Calculated properties

orthorhombic TaTiN2 (No. 44) (Imm2 site ordering, fraction of unlike pairs = 75%) was studied in MACE-MPA-0 (machine-learned potential), where its total energy with respect to the Imm2 configuration with 62% unlike-atom pairs equals 9.177 meV atom⁻¹.